compound & symmetry & case & functional & remark & formation energy [eV] \\
\hline
TaCo$_{2}$LaBa$_{2}$O$_{8}$ & P4/mmm & neutral vacant barium site ($\mathrm{Va_{Ba}}$), 28 atoms per supercell, pure elements as reference & DFT-HSE06 & doubtful: it includes the strain energy of another functional's geometry & 6.8 \\
ThK$_{4}$O$_{4}$ & C2/m & neutral vacant potassium site ($\mathrm{Va_{K}}$) (5-fold site), 27 atoms per supercell, pure elements as reference & r2SCAN+rVV10 & - & 3.2 \\
Bi$_{4}$Sc$_{5}$Te & I4/m & neutral oxygen interstitial ($\mathrm{O_{i}}$), 30 atoms per supercell, pure elements as reference & r2SCAN+D3(BJ) & - & -2.9 \\
Al$_{6}$PdGe$_{2}$ & P31m & neutral vacant aluminum site ($\mathrm{Va_{Al}}$) (12-fold site), 27 atoms per supercell, pure elements as reference & DFT-PBEsol & - & 0.4 \\
Al$_{6}$Cu$_{2}$CoRu & P3m1 & neutral hydrogen interstitial ($\mathrm{H_{i}}$), 30 atoms per supercell, pure elements as reference & optB88-vdW & doubtful: it includes the strain energy of another functional's geometry & 0.2 \\
Ti2TaNi2Al5 & P4/mbm & neutral Ta-on-Ni antisite, 40-atom cell, from the pure elements & MS-B86bl & doubtful: it includes the strain energy of another functional's geometry & 2.8 \\
γ-CaSO$_{4}$ & P6$_{4}$22 & neutral vacant sulfur site ($\mathrm{Va_{S}}$), 54 atoms per supercell, pure elements as reference & PET-OMat-S (machine-learned potential) & - & 9.1 \\
Pb$_{2}$K$_{2}$AsSb & P3m1 & neutral native antimony interstitial ($\mathrm{Sb_{i}}$), 24 atoms per supercell, pure elements as reference & optB86b-vdW & doubtful: it includes the strain energy of another functional's geometry & 1.5 \\
Ni$_{7}$V & P-6m2 & neutral vanadium antisite on the nickel site (site 1 of 3), 24-atom cell, Ni-rich growth conditions & DFT-r2SCAN & - & -1.2 \\
Pt$_{7}$Sb & Fm-3m & neutral vacant platinum site ($\mathrm{Va_{Pt}}$) (next to 12 Pt), 32-atom cell, Pt-rich growth conditions & DFT-PBEsol & - & 1.3 \\
Co4NiSi5 & P4/m & neutral Ni-on-Si antisite (8-fold site), 30-atom cell, from the pure elements & DFT-r2SCAN & doubtful: the run may have ended in a false, metastable or unconverged electronic or spin state & -1.0 \\
ScSe & P6$_{3}$/mmc & neutral vacant selenium site ($\mathrm{Va_{Se}}$) (site 1 of 2), 32-atom cell, Sc-rich growth conditions & SevenNet-0 (machine-learned potential) & - & 0.3 \\